DFT results

Calculations on Ba4Pt8As3P (space group C222) with HSE06 yield a DOS near EF (about ±0.4 eV) of 0.271 states/eV per atom and a ΔH_mix relative to BaPt2P (I41/amd) and BaPt2As (I41/amd) of -2.826 meV atom⁻¹.

Calculations on N_C in V3Al2C (space group P4132) (1 out of 4) with PBEsol yield a DOS near EF (about ±0.4 eV) of 0.545 states/eV per atom.

With HSE06, we obtain for Br substituting for Te (site 1 of 2) in Y6PtTe3S2 (space group C2/m) (1 in 12) a DOS near EF (about ±0.4 eV) of 0.321 states/eV per atom.

Calculations on W substituting for Zr in ZrPdAg (space group P4/nmm) (1 in 8) with r2SCAN+SOC yield a DOS near EF (about ±0.4 eV) of 0.448 states/eV per atom.

With LDA, we obtain for Sn_V in vanadium ditelluride (VTe2) (space group P-3m1) (1 out of 9) a DOS near EF (about ±0.4 eV) of 0.855 states/eV per atom, a spin polarisation of the electronic states near the Fermi level of 40.88 %, a net magnetic moment of the simulation cell (spin only) of 9.695 μ_B and a largest on-site spin moment of 1.284 μ_B.

With MS2, we obtain for Pb_Ti in AlB2-type titanium diboride (with 25% lead) a DOS near EF (about ±0.4 eV) of 0.265 states/eV per atom.

Calculations on Zr substituting for Au in Nb3Au (space group Pm-3n) (6.25% Zr) with PBEsol yield a DOS near EF (about ±0.4 eV) of 1.112 states/eV per atom.

With r2SCAN, we obtain for neutral V_Ni (site 1 of 2) in MgZn2-type UNi2 (supercell of 36 atoms) a DOS near EF (about ±0.4 eV) of 1.373 states/eV per atom, a spin polarisation of the electronic states near the Fermi level of 28.33 %, a net magnetic moment of the simulation cell (spin only) of 19.54 μ_B and a largest on-site spin moment of 1.527 μ_B.

With HSE06, we obtain for Ta_Hf in HfZr3Bi4 (space group Pmmn) (1 out of 4) a DOS near EF (about ±0.4 eV) of 0.467 states/eV per atom.

Calculations on Cr_Ni in Ni2In3 (space group P-3m1) (1 out of 12) with r2SCAN yield a DOS near EF (about ±0.4 eV) of 0.340 states/eV per atom, a spin polarisation of the electronic states near the Fermi level of -1.33 %, a net magnetic moment of the simulation cell (spin only) of 3.974 μ_B and a largest on-site spin moment of 3.684 μ_B.

Calculations on Sn_Sb in Cu3SbSe4 (space group P-43m) (1 out of 4) with LDA yield a DOS near EF (about ±0.4 eV) of 0.467 states/eV per atom.

With SCAN, we obtain for Sn5Ge7 (space group P3) a DOS near EF (about ±0.4 eV) of 0.102 states/eV per atom.

With LDA, we obtain for titanium monoselenide (TiSe) (space group Pnma) a DOS near EF (about ±0.4 eV) of 0.661 states/eV per atom.

Calculations on Fe_Al (site 2 of 3) in WAl5 (space group P6322) (1 out of 40) with HSE06 yield a DOS near EF (about ±0.4 eV) of 0.149 states/eV per atom, a spin polarisation of the electronic states near the Fermi level of -10.17 % and a largest on-site spin moment of 3.305 μ_B.

Calculations on Li_V in B2 VRu (1 out of 16) with r2SCAN yield a DOS near EF (about ±0.4 eV) of 1.222 states/eV per atom.

Calculations on Bi_Mo (site 2 of 2) in TiMo2TaSe8 (space group Pmm2) (1 out of 8) with HSE12s yield a DOS near EF (about ±0.4 eV) of 0.296 states/eV per atom.

With r2SCAN-L, we obtain for Fe_Cr in CrPt7 (space group Fm-3m) (1 out of 4) a DOS near EF (about ±0.4 eV) of 1.314 states/eV per atom, a spin polarisation of the electronic states near the Fermi level of 13.28 %, a net magnetic moment of the simulation cell (spin only) of 17.47 μ_B and a largest on-site spin moment of 3.349 μ_B.

Calculations on Ni substituting for Si in CaRhSi (space group P4/nmm) (1 in 8) with r2SCAN yield a DOS near EF (about ±0.4 eV) of 0.448 states/eV per atom.

With r2SCAN+SOC, we obtain for Ca substituting for V in A15 V3Pd (space group Pm-3n) (1 in 24) a DOS near EF (about ±0.4 eV) of 1.164 states/eV per atom.

With OFR2, we obtain for neutral V_As in Zr4Sb2AsP (space group P-3m1) (supercell of 32 atoms) a DOS near EF (about ±0.4 eV) of 0.485 states/eV per atom.

Calculations on Ag_Pd in BaPdRhGe2 (space group I-4m2) (1 out of 5) with r2SCAN yield a DOS near EF (about ±0.4 eV) of 0.594 states/eV per atom.

With HSE06, we obtain for Cu3In (space group C2/m) a DOS near EF (about ±0.4 eV) of 0.230 states/eV per atom.

Calculations on neutral V_Ca in Ca2Zn2SiGe (space group P-6m2) (supercell of 24 atoms) with PBEsol yield a DOS near EF (about ±0.4 eV) of 0.381 states/eV per atom.

With r2SCAN+rVV10, we obtain for neutral Fe_Mg (site 2 of 2) in Mg2FeRh4Ge (space group P4/mmm) (supercell of 32 atoms) a DOS near EF (about ±0.4 eV) of 0.253 states/eV per atom, a spin polarisation of the electronic states near the Fermi level of -16.50 %, a net magnetic moment of the simulation cell (spin only) of 23.25 μ_B and a largest on-site spin moment of 3.542 μ_B.